Calculated properties

crystal & space group & system & functional & remark & result \\
\hline
monoclinic SnHfGe2O8 & C2, #5 & neutral vacancy on the germanium sublattice (site 1 of 2), cell size N_atoms = 24 & DFT-r2SCAN & - & total spin magnetic moment of the cell 4 μ_B; largest on-site spin moment 0.691 μ_B \\
NiAs-type CrTe & P63/mmc & Br substituting for Te, 5.56% Br & HSEsol & - & total spin magnetic moment of the cell 73 μ_B; largest on-site spin moment 4.087 μ_B \\
monoclinic GeSi2N4 & Cc, #9 & neutral vacancy on the germanium sublattice, cell size N_atoms = 28 & DFT-r2SCAN & - & total spin magnetic moment of the cell 4 μ_B; largest on-site spin moment 0.542 μ_B \\
trigonal NiPd5 & P-3m1, #164 & gold substituting for palladium (site 1 of 3), 1 out of 20 & DFT-PBE & doubtful & total spin magnetic moment of the cell 9.531 μ_B \\